Computed values

| crystal | symmetry | theory | remark | mixing energy relative to NiPt and NiCu in the R3̄m structure [meV atom⁻¹] |
|---|---|---|---|---|
| Ni3CuPt2 | C2/m | AM05 | doubtful: it includes the strain energy of another functional's geometry | 15.92 |